Computed values

Calculations on ScAlO3 in P21/m (+3% biaxial strain in the (100) plane, other dimensions held) with MACE-MPA-0 (machine-learned potential) yield a strain energy of 22.02 meV atom⁻¹ and an average of the two in-plane principal stresses (tension taken as positive) of 9.084 GPa.